{"compound": "non-crystalline HfO2 confined between the (001) faces of two Ti3AlC electrodes", "system": "O vacancy (3.8 Å into the amorphous HfO2 from the electrode's outer plane; nearest its centre are Hf at 2.0 Å, Hf at 2.0 Å and Hf at 2.4 Å) in a stack", "method": "PBEsol on r²SCAN geometries", "remark": "atoms' shifts narrowly missed their lab check; one small model of the interface; the stack's own moments are left out", "defect-induced Hf 4f core-level binding energy shift (initial-state approximation, single atom at 2.0 Å from the defect centre, lower-valued of 2 groups there) [eV]": -0.17, "defect-induced Hf 4f XPS binding energy shift in the initial-state approximation for the one atom of the higher-valued of 2 types located 2.0 Å from the center of the defect [eV]": 0.12, "initial-state Hf 4f BE with the defect minus that without it, for one atom 2.4 Å from the defect center [eV]": -0.22, "initial-state Hf 4f BE with the defect minus that without it, for one atom 2.5 Å from the defect center [eV]": -0.20, "change in O 1s binding energy on introducing the defect (initial-state model, 2-atom average at 2.5 Å from the defect centre) [eV]": 0.05, "initial-state O 1s BE with the defect minus that without it, for one atom 2.6 Å from the defect center [eV]": 0.08}